With DFT-PBEsol, we obtain for a neutral H interstitial defect (H_i) in copper aluminium ditelluride (space group R-3m) (28-atom cell) a density of states N(E) averaged over approximately E_F ± 0.4 eV of 0.359 states/eV per atom.
Calculations on the (11-20) facet of RbLuOS (space group R3m) (7.4 Å film) with DFT-r2SCAN yield an electron affinity of 1.52 eV.
Calculations on the (11-20) facet of Nb2CN (space group R-3m) (9.5 Å film) with DFT-r2SCAN yield a specific surface energy of 2.78 J m-2.
With DFT-PBE, we obtain for the (001) facet of orthorhombic lanthanum scandium oxide (space group Pnma) (5.6 Å film) an ionization potential of 5.32 eV.
With WC, we obtain for substitutional Mg on the Au site (Mg_Au) in Li2AuP (space group P63/mmc) (25% Mg) a density of states N(E) averaged over approximately E_F ± 0.4 eV of 0.141 states/eV per atom.
With PBE+D3(BJ), we obtain for a neutral O-site vacancy (V_O) (site 5 of 6) in SnSiGeO6 (space group P1) (27-atom cell, from the pure elements) (remark: doubtful: it includes the strain energy of another functional's geometry) a ΔE_f of 3.67 eV.
Calculations on ScTiBiAlO6 (space group R3) with SevenNet-0 (machine-learned potential) yield a Voigt–Reuss–Hill shear modulus of 47.79 GPa, a VRH-averaged elastic modulus E of 128.3 GPa, an elastic stiffness coefficient c11 of 218.8 GPa, an elastic stiffness coefficient c12 of 109.0 GPa, an elastic stiffness coefficient c13 of 94.65 GPa and an elastic stiffness coefficient c33 of 193.3 GPa.
With PET-OMat-S (machine-learned potential), we obtain for InGa2Al2As5 (space group R3m) a mean atomic volume of 24.8 Å³ per atom.
With revTPSS, we obtain for the (11-20) facet of Al2PAs (space group R3m) (9.9 Å film) an ionization potential of 5.55 eV.
With DFT-r2SCAN, we obtain for a neutral B-on-P antisite in B2NP (space group R3m) (28-atom cell) a computed occupied-unoccupied gap of 0.000 eV.
Calculations on HfTiN2 (space group P-6m2) with PET-MAD-S 1.6 (machine-learned potential) yield a frequency of the lowest Γ-point optical mode (negative values denote imaginary frequencies) of 198.0 cm^-1.
Calculations on the (10-10) facet of NaHg2 (space group P6/mmm) (4.5 Å film) with DFT-PBE yield a specific surface energy of 0.32 J m-2.